DFT results

PrRhGe2 (space group Cmcm), (111) surface plane; r2SCAN; adsorption energy of whole CH4 in r2SCAN -0.21 eV
Zr15N16 (space group Pmma), (001) surface plane; r2SCAN; adsorption energy of whole CH4 in r2SCAN -0.18 eV
Sr5Ga2Ge (space group I4/mcm), (112) surface plane; r2SCAN; adsorption energy of whole CH4 in r2SCAN -0.14 eV
LaIrIn (space group Pnma), (210) surface plane; r2SCAN; adsorption energy of whole CH4 in r2SCAN -0.20 eV
Zr4N5 (space group C2/m), (31-2) surface; r2SCAN; adsorption energy of whole CH4 in r2SCAN -0.15 eV
Na4Mg4CoBi3 (space group C2/m), (001) surface plane; r2SCAN; adsorption energy of whole CH4 in r2SCAN -0.09 eV
NbNi4Cu4InGa6 (space group P-43m), (110) surface plane; r2SCAN; adsorption energy of whole CH4 in r2SCAN -0.36 eV
ThSi (space group Cmcm), (010) surface plane; r2SCAN; adsorption energy of whole CH4 in r2SCAN -0.09 eV
CaGa2O4 (space group Cmcm), (130) surface plane; r2SCAN; adsorption energy of whole CH4 in r2SCAN -0.16 eV
ScNiAl2 (space group Cmcm), (010) surface plane; r2SCAN; adsorption energy of whole CH4 in r2SCAN -0.30 eV
Lu20Pa3HfZrAl15C32 (space group Cm), (001) surface; r2SCAN; adsorption energy of whole CH4 in r2SCAN -0.39 eV
Zr3Pd3Sb4 (space group I-43d), (110) surface plane; r2SCAN; adsorption energy of whole CH4 in r2SCAN -0.23 eV
LiIrPd3Zn3 (space group R-3m), (10-11) surface plane; r2SCAN; adsorption energy of whole CH4 in r2SCAN -0.13 eV
TiTa6V12WS38 (space group P1), (001) surface; r2SCAN; adsorption energy of whole CH4 in r2SCAN -0.55 eV
Sr2Ga3Ge (space group Fmmm), (111) surface; r2SCAN; adsorption energy of whole CH4 in r2SCAN -0.16 eV
LiThB4C4 (space group P4/mnc), (001) surface; r2SCAN; adsorption energy of whole CH4 in r2SCAN -0.24 eV
SmCoGe2 (space group Cmcm), (001) surface; r2SCAN; adsorption energy of whole CH4 in r2SCAN -0.21 eV
TaPtGa (space group F-43m), (210) surface; r2SCAN; adsorption energy of whole CH4 in r2SCAN -0.34 eV
Sc15Hf7Al13C28 (space group R3), (0001) surface; r2SCAN; adsorption energy of whole CH4 in r2SCAN -0.34 eV
TaNiP (space group Pnma), (210) surface plane; r2SCAN; adsorption energy of whole CH4 in r2SCAN -0.24 eV
RhTiVO6 (space group P42nm), (110) surface plane; r2SCAN; adsorption energy of whole CH4 in r2SCAN -0.43 eV
CaY2O4 (space group Cmcm), (130) surface plane; r2SCAN; adsorption energy of whole CH4 in r2SCAN -0.19 eV
Sr2Ge (space group Fm-3m), (111) surface plane; r2SCAN; adsorption energy of whole CH4 in r2SCAN -0.13 eV
Sc3Hf2Ge3 (space group P63/mcm), (0001) surface plane; r2SCAN; adsorption energy of whole CH4 in r2SCAN -0.33 eV
TaNbSi (space group Fmmm), (101) surface plane; r2SCAN; adsorption energy of whole CH4 in r2SCAN -0.32 eV
Y3Ru (space group Pnma), (010) surface plane; r2SCAN; adsorption energy of whole CH4 in r2SCAN -0.13 eV
TbIrGa (space group Pnma), (210) surface; r2SCAN; adsorption energy of whole CH4 in r2SCAN -0.26 eV
Na4Mg4RhBi3 (space group C2/m), (001) surface plane; r2SCAN; adsorption energy of whole CH4 in r2SCAN -0.10 eV
Co18Ni14IrCu11 (space group R3m), (0001) surface plane; r2SCAN; adsorption energy of whole CH4 in r2SCAN -0.07 eV
HfSn2O6 (space group P42/mnm), (110) surface plane; r2SCAN; adsorption energy of whole CH4 in r2SCAN -0.36 eV
MgMn5O6 (space group P21), (001) surface plane; r2SCAN; adsorption energy of whole CH4 in r2SCAN -0.18 eV
SrNiIrGaGe (space group P4/nmm), (001) surface plane; r2SCAN; adsorption energy of whole CH4 in r2SCAN -0.08 eV